DFT results

Calculations on gaseous Ru(Me-amd)2(CO)2⁻ (doublet, anion of: dicarbonylbis(N,N'-dimethylacetamidinato)ruthenium) with ωB97X-D3(BJ) yield a smallest N-Ru-N angle of 56 degrees and a largest N-Ru-N angle of 126 degrees.